Computed values

Crystal & Space group & Method & Result \\
\hline
intermetallic Nb4Pt & #69 & DFT (r2SCAN) & theoretical density 10.83 g cm⁻³; mean distance to the closest neighbouring atom 2.773 Å; lattice parameter a 3.494 Å; lattice parameter b 4.359 Å; lattice parameter c 22.83 Å; avg. NN distance at the Pt site (14 neighbors) 2.957 Å \\
Ag3PS2Te2 & #5 & DFT (r2SCAN) & theoretical density 5.613 g cm⁻³; mean distance to the closest neighbouring atom 2.385 Å; lattice parameter a 12.39 Å; lattice parameter b 5.917 Å; lattice parameter c 6.159 Å; β (conventional cell) 118.0 degrees \\
Rh2CdMg3 & Cmmm & DFT (r2SCAN) & theoretical density 6.662 g cm⁻³; mean distance to the closest neighbouring atom 2.691 Å; lattice parameter a 4.489 Å; lattice parameter b 13.40 Å; lattice parameter c 3.242 Å; avg. NN distance at the Mg site (12 neighbors) 2.893 Å \\
BaAgPO4 & #82 & DFT (r2SCAN) & theoretical density 4.278 g cm⁻³; mean distance to the closest neighbouring atom 1.808 Å; lattice parameter a 5.872 Å; lattice parameter c 7.658 Å; avg. NN distance at the Ba site (4 neighbors) 2.603 Å \\
Ti2HgIBr3 & #8 & DFT (r2SCAN) & theoretical density 5.189 g cm⁻³; mean distance to the closest neighbouring atom 2.764 Å; lattice parameter a 19.27 Å; lattice parameter b 3.515 Å; lattice parameter c 6.278 Å; β (conventional cell) 93.79 degrees \\
Sr2MgLi & P4mm & DFT (r2SCAN) & theoretical density 2.290 g cm⁻³; mean distance to the closest neighbouring atom 3.341 Å; lattice parameter a 4.056 Å; lattice parameter c 9.103 Å; avg. NN distance at the Li site (4 neighbors) 3.129 Å \\
titanium copper silicide (TiCu2Si) & #123 & DFT (r2SCAN) & theoretical density 6.491 g cm⁻³; mean distance to the closest neighbouring atom 2.582 Å; lattice parameter a 3.651 Å; lattice parameter c 3.897 Å; avg. NN distance at the Si site (12 neighbors) 2.640 Å \\
intermetallic HfTiIn & #129 & DFT (r2SCAN) & theoretical density 8.839 g cm⁻³; mean distance to the closest neighbouring atom 2.888 Å; lattice parameter a 4.132 Å; lattice parameter c 7.509 Å; avg. NN distance at the Ti site (9 neighbors) 3.012 Å \\
intermetallic Y4Cu3Ir & #229 & DFT (PBEsol) & theoretical density 7.737 g cm⁻³; mean distance to the closest neighbouring atom 2.952 Å; lattice parameter a 6.818 Å; mean nearest-neighbour (NN) distance of iridium for a coordination number of 8 2.952 Å; mean nearest-neighbour (NN) distance of copper for a coordination number of 8 2.952 Å \\
Hf3TiC2N2 & #187 & DFT (r2SCAN) & theoretical density 11.39 g cm⁻³; mean distance to the closest neighbouring atom 2.236 Å; lattice parameter a 3.143 Å; lattice parameter c 10.83 Å; avg. NN distance at the Ti site (6 neighbors) 2.202 Å \\
intermetallic ScHfRh2 & #225 & DFT (r2SCAN) & theoretical density 10.54 g cm⁻³; mean distance to the closest neighbouring atom 2.800 Å; lattice parameter a 6.467 Å; avg. NN distance at the Hf site (8 neighbors) 2.800 Å \\
Na2MgBrClI2 & #71 & DFT (r2SCAN) & theoretical density 3.379 g cm⁻³; mean distance to the closest neighbouring atom 2.827 Å; lattice parameter a 4.829 Å; lattice parameter b 5.241 Å; lattice parameter c 17.07 Å; avg. NN distance at the Na site (9 neighbors) 3.498 Å \\